First-principles data

| Compound | Case | Theory | Remark | Vertical luminescence energy for conduction-band electron capture, initial defect charge 0 [eV] | Vertical electron photoionization energy of the defect in charge state -1 [eV] |
|---|---|---|---|---|---|
| m-hafnia | complex formed by a Sn atom occupying a Hf lattice site and the H interstitial, N↑ − N↓ equivalent to 1 μB at q = 0 and 0 μB at q = -1, higher-lying local minimum at q = -1 | r²SCAN | one charge is never the lowest (negative U); such energies were too low in their lab check | 0.23 | 2.36 |